DFT results

r2SCAN meta-GGA run on Be15SiB2C6 [P-4m2, tetragonal] finished: magnetic moment per atom = 0.00 μB per atom
r2SCAN meta-GGA run on NaN3 [R-3m], (01-12) surface finished: specific surface energy = 0.16 J/m2
r2SCAN+U run on CuFe3O6 [Ia-3, cubic] (remark: the magnetic order is undecided) finished: largest atomic magnetic moment = 3.93 μB, μ_0M_s = 0.00 T
r2SCAN meta-GGA run on Au2Al3Si5 [Cmm2, orthorhombic] finished: density = 5.19 g/cc, energy relative to competing phases = 447 meV atom⁻¹, cohesion energy = 3.88 eV/atom, DOS at the Fermi level = 0.39 per eV per atom
HSE06 hybrid DFT run on Pb5SnO8 [P2/m] finished: theoretical minimum direct band gap = 2.46 eV
r2SCAN+U run on BaMnNbO5 [P-1, triclinic] (remark: the magnetic order is undecided) finished: largest atomic magnetic moment = 3.39 μB, μ_0M_s = 0.23 T, min(E_non-FM) − EFM = -7.3 meV per magnetic atom
r2SCAN meta-GGA run on CrMn4B3 [I4/mcm, tetragonal] finished: magnetic moment per atom = 0.91 μB per atom
r2SCAN+rVV10 run on LaBiRuO5 [Imm2, orthorhombic] finished: largest atomic magnetic moment = 0.87 μB, μ_0M_s = 0.00 T
r2SCAN meta-GGA run on NiPt2 [Immm, orthorhombic] finished: magnetic moment per atom = 0.58 μB per atom
r2SCAN meta-GGA run on LiBa4AlMo2O12 [Fd-3m, cubic] finished: magnetic moment per atom = 0.00 μB per atom
r2SCAN meta-GGA run on Ir3Si2 [P-3m1] finished: average volume per atom = 14.1 Å³ per atom
r2SCAN meta-GGA run on Hf4PtSi5 [Pmmn, orthorhombic] finished: theoretical band gap = 0.00 eV
r2SCAN meta-GGA run on PrThCo2C2 [P-4m2] (remark: 4f moments left out) finished: magnetic moment per atom = 0.00 μB per atom
r2SCAN meta-GGA run on Mg2Al2O5 [P-1] finished: density = 3.56 g/cc, energy relative to competing phases = 31 meV atom⁻¹, cohesion energy = 5.92 eV/atom
r2SCAN meta-GGA run on Mn2NF [C2/m] finished: magnetic moment per atom = 0.00 μB per atom
r2SCAN meta-GGA run on LiFe2Ge [Pmmn, orthorhombic] finished: magnetic moment per atom = 0.00 μB per atom